Computed values

formula & symmetry & method & remark & electron effective mass [m_e] \\
\hline
TiZr2S3Se3 & P3m1 & rVV10 & doubtful: the gap is so narrow that the bands may be inverted & 0.89 \\
LiBaSrCuO4 & Pmmm & DFT-PBEsol & doubtful & 1.47 \\
HfTiSnS6 & R3 & rVV10 & doubtful: the gap is so narrow that the bands may be inverted & 0.86 \\
SrIn2PbCl6 & R3 & DFT-r2SCAN & - & 1.17 \\
LiAgSe & Cmme & DFT-r2SCAN & doubtful & 0.32 \\
InBN2 & P-4m2 & DFT-PBEsol & - & 0.16 \\
In2Al2As3Sb & R3m & LAK & doubtful: the gap is so narrow that the bands may be inverted & 0.08 \\
ScAlPAs & P-4m2 & DFT (LDA) & - & 0.46 \\
YInSTe & R3m & N12-SX & - & 0.98 \\
MgLa2HfO6 & R-3 & r2SCAN+D3(BJ) & - & 2.46 \\
KCdPO4 & I-4 & optB88-vdW & - & 0.54 \\
CdMg2Zn2STe4 & Cm & r2SCAN+rVV10 & - & 0.17 \\